Computed values

Calculations on aqueous [Ti(C6H4O2)2(H2O)2] (distorted octahedral, singlet, ligand bound by 4 phenolic O; ligand, in any protonation state: catecholate) with B3LYP-D4/C-PCM with no outer waters yield a shortest bond length from Ti to the ligand's phenolic O of 1.893 Å, a longest bond length from Ti to the ligand's phenolic O of 1.944 Å, a shortest titanium–water bond length of 2.130 Å and a greatest titanium–oxygen bond length to an aqua ligand of 2.144 Å.